With DFT (PBEsol), we obtain for NbAl2Co (space group I4/mmm) (spins ferromagnetic) a lattice constant a of 3.807 angstrom, a unit cell dimension c of 7.885 angstrom, a density of 5.982 g cm⁻³ and a mean nearest-neighbour distance of 2.692 angstrom.